Cs2NaAmCl6 elpasolite: calculated and measured properties

### Formation energy
| source | value | notes |
|---|---|---|
| r²SCAN+rVV10 | -2.382 eV/atom | calculated |
| experiment | -2315.8 kJ/mol, or -2.4002 eV/atom | formation enthalpy, single crystal, 298.15 K |